First-principles data

With r2SCAN+D3(BJ), we obtain for AlNb9B17 in C2/m, #12 (dopants far apart) a density of states within about 0.4 eV of the Fermi energy of 0.333 states/eV per atom.

With r²SCAN, we obtain for Ga6CoCa in P4/mmm, #123 a density of states within about 0.4 eV of the Fermi energy of 0.404 states/eV per atom.

With HSE, we obtain for Zn6S5Se (100) in C2, #5 (11.5 Å thin film) a calculated smallest direct gap of 3.283 eV.

Calculations on Hf2ZrS4Se2 in P3m1 with DD-r2SCANH yield a calculated width of the largest electronic gap close to EF of 1.474 eV and a calculated HOMO-LUMO energy gap ΔEHL of 1.474 eV.

With HSE, we obtain for the N_O defect (next to 2 Al and 1 V) in VAlO4 in Pnc2, #30 (1 out of 16) a substitution energy E_sub of 4.78 eV.

With r²SCAN, we obtain for a neutral Bi vacancy in TiBiSe2 in P-6m2 (36-atom cell, from the pure elements) (remark: doubtful) an E_form of 0.33 eV.

With r²SCAN, we obtain for the (001) surface of BaCuSi in P213 (6.5 Å film) a WF of 2.76 eV.

Calculations on the Mo_Si defect in orthorhombic ZnSiN2 in Pna2_1, #33 (1 out of 8) with DD-r2SCANH yield a calculated width of the largest electronic gap close to EF of 3.002 eV, a calculated HOMO-LUMO energy gap ΔEHL of 3.002 eV, a net magnetic moment of the simulation cell (spin only) of 2 μB and a largest single-site spin moment (m_max) of 1.149 μB.

With HSE, we obtain for the Er_Sc defect in thortveitite-type Sc2Ge2O7 (1 out of 6) a calculated HOMO-LUMO energy gap ΔEHL of 6.058 eV, a net magnetic moment of the simulation cell (spin only) of 3 μB and a largest single-site spin moment (m_max) of 2.958 μB.

Calculations on the neutral Ar_i defect in HgSr2Ge in Fm-3m, #225 (32-atom supercell) with r²SCAN yield a maximum atomic displacement in the host lattice of 0.992 Å.

Calculations on the neutral V_Ni defect in Ni3Sc2Si in P6_3/mmc, #194 (36-atom supercell) with r²SCAN yield a density of states within about 0.4 eV of the Fermi energy of 0.590 states/eV per atom.

Calculations on Ru2VNb in P4/mmm, #123 with GGA-PBEsol yield a Debye temperature (elastic) of 403.7 K.